Ag2HgGeSTe3 in Cm, Se atom occupying a S lattice site, 1 in 4 by DFT-r2SCAN -> substitution energy E_sub 0.08 eV
Sn3GeSSe7 in Cm, Te atom occupying a Se lattice site (site 6 of 7), 1 in 21 by MACE-MPA-0+D3(BJ) (machine-learned potential) -> substitution energy E_sub 0.53 eV
WMoSeTe3 in P3m1, Bi atom occupying a Mo lattice site (site 1 of 2), 1 in 6 by DFT (LDA) (remark: doubtful: it includes the strain energy of another functional's geometry) -> substitution energy E_sub 3.71 eV
Rb3KAu2Sb2 in Pm, Cs atom occupying a Rb lattice site (site 1 of 3), 1 in 12 by DFT-PBEsol -> substitution energy E_sub -0.05 eV
VWSn in I4/mmm, Ta atom occupying a vanadium lattice site, 1 in 10 by PET-MAD-S 1.6 (machine-learned potential) -> substitution energy E_sub 0.30 eV
Ga4Al3As7 in Imm2, S atom occupying an As lattice site (site 4 of 7), 1 in 14 by DFT (LDA) (remark: doubtful: it includes the strain energy of another functional's geometry) -> substitution energy E_sub 0.19 eV
hexagonal WSi2 in P6222, Sc substituting for W, 1 in 9 by r2SCAN+rVV10 -> substitution energy E_sub -0.35 eV
Ba2NiP in R3m, La atom occupying a Ba lattice site (site 2 of 2), 1 in 14 by DFT-HSE06 -> substitution energy E_sub -0.50 eV
enargite-type Cu3PSe4, Te atom occupying a P lattice site, 1 in 4 by DFT-r2SCAN -> substitution energy E_sub 1.33 eV
ferroelectric LiNbO3 in R3c, Ga substituting for Nb, 1 in 8 by MACE-MPA-0 (machine-learned potential) -> substitution energy E_sub 7.08 eV
SrMg2Ag9 in C2/m, In atom occupying an Ag lattice site (site 1 of 3), 1 in 27 by DFT (LDA) (remark: doubtful: it includes the strain energy of another functional's geometry) -> substitution energy E_sub -0.19 eV
hexagonal ZnTiO3, Ir atom occupying a Ti lattice site, 1 in 8 by PET-OMat-S (machine-learned potential) -> substitution energy E_sub 7.84 eV
In5Al2Sb7 in Cm, B atom occupying an Al lattice site (site 1 of 2), 1 in 6 by MACE-MPA-0 (machine-learned potential) -> substitution energy E_sub 2.12 eV
CuSbTe in P2_13, Br atom occupying a Te lattice site, 1 in 8 by PET-OMAD-S (machine-learned potential) -> substitution energy E_sub -0.13 eV
KEuPdO3 in C2/m, Hf substituting for Eu, 1 in 6 by DFT-HSE06 -> substitution energy E_sub -1.12 eV
TaNi7 in P-6m2, Pd substituting for Ni (site 1 of 3), 1 in 21 by DFT-HSE06 (remark: doubtful: it includes the strain energy of another functional's geometry) -> substitution energy E_sub -0.37 eV
TaNbV2N4 in P-6m2, F atom occupying a N lattice site (next to 3 Ta and 3 V), 1 in 16 by DFT-r2SCAN (remark: doubtful: the cells may be in different spin or electronic states, so their differences needn't come from the stated change) -> substitution energy E_sub 0.67 eV
L21 Rh2CuSn, Pt atom occupying a Rh lattice site, 1 in 16 by SG4 (remark: doubtful: it includes the strain energy of another functional's geometry) -> substitution energy E_sub -0.06 eV
NaAg3TiTe4 in P-43m, Mg atom occupying an Ag lattice site, 1 in 12 by AM05 (remark: doubtful: it includes the strain energy of another functional's geometry) -> substitution energy E_sub -0.64 eV
In3GaP4 in R3m, Sb substituting for P (site 4 of 8), 1 in 24 by SG4 (remark: doubtful: it includes the strain energy of another functional's geometry) -> substitution energy E_sub 0.76 eV
NiSi in Pmmn, Sb atom occupying a Si lattice site, 1 in 16 by PET-OMAD-S (machine-learned potential) -> substitution energy E_sub 2.06 eV
Hf5Ge3 in P6_3/mcm, vanadium atom occupying a Ge lattice site, 1 in 12 by DFT-r2SCAN (remark: doubtful) -> substitution energy E_sub 2.50 eV
LuVO4 in C2/c, Sc substituting for Lu, 1 in 4 by DFT-r2SCAN -> substitution energy E_sub 0.78 eV
LiNbO2 in P63/mmc, Re substituting for Li, 1 in 8 by DFT (LDA) -> substitution energy E_sub 9.13 eV